Calculated properties

Cu3S2Se [P-6m2, No. 187] | PBEsol | lattice parameter along the a axis 3.809 Å | c-axis length 16.60 Å | volumetric mass density 5.315 g/cm^3 | mean nearest-neighbor separation 2.244 Å
ZrSi2O6 [C222, No. 21], at 2 GPa | PBEsol | lattice parameter along the a axis 5.153 Å | b lattice parameter 9.816 Å | c-axis length 5.975 Å | volumetric mass density 2.674 g/cm^3 | mean nearest-neighbor separation 1.651 Å